At the r2SCAN+D3(BJ) level, MoVTaS6 in P3m1 (remark: doubtful) shows a ΔH_f of -1.14 eV atom⁻¹.

According to r2SCANh, Os2SrO6 in P-31m (ε_biax = +1% in the (0001) plane) has a strain energy of 2.438 meV atom⁻¹ and an average in-plane stress (σ_xx + σ_yy)/2 (tensile > 0) of 2.891 GPa.

According to DFT-LDA, Al3Fe2Mn in Cmmm has a calculated electronic band gap of 0.00 eV.

At the GGA-PBEsol level, ordered MgS0.75Te0.25 in R3m shows a ΔH_f of -1.23 eV atom⁻¹.

According to PET-MAD-S 1.6 (machine-learned potential), BAl3P3Sb in Pmm2 has a Debye temperature Θ_D from the average sound velocity of 452.4 K.

At the PBEsol+SOC level, Zn2BaP2 in P-3m1 shows an average electron effective mass of 0.34 mₑ.

According to DFT-LDA, PtRuHfSc in F-43m (keeping the ScHfRuCo lattice) has a mean density of states in a window of roughly ±0.2 eV centred on E_F of 0.670 states/eV per atom and a mean magnitude of the group velocity on the Fermi surface of 4.742 10⁵ m/s.

According to GGA-PBEsol, V2WSi6 in C222 has a volume per atom of 12.8 A^3/atom.

According to SevenNet-l3i5+D3(BJ) (machine-learned potential), KRbPdO2 in C2/m has an E_mix (ref. Rb2PdO2 and K2PdO2, both Immm) of 5.990 meV atom⁻¹.

According to DFT-LDA, GaMn2Ge in Fm-3m has a mean density of states in a window of roughly ±0.2 eV centred on E_F of 1.335 states/eV per atom, a mean magnitude of the group velocity on the Fermi surface of 2.009 10⁵ m/s, a spin polarization near E_F of -30.37 % and a highest spin moment of any atom of 1.782 μ_B.

At the HSE06 hybrid DFT level, NiRh2Sc in P4/mmm shows an elastic tensor component C13 of 155.9 GPa, an elastic tensor component C33 of 258.4 GPa, an elastic tensor component C44 of 110.5 GPa, a VRH Poisson's ratio of 0.301, a v_L (polycrystal) of 5.751 km/s and an aggregate shear-wave velocity V_S of 3.069 km/s.

According to HSEsol, CuAu5 in P-62m (keeping the Au5Ag lattice) has a mean density of states in a window of roughly ±0.2 eV centred on E_F of 0.252 states/eV per atom.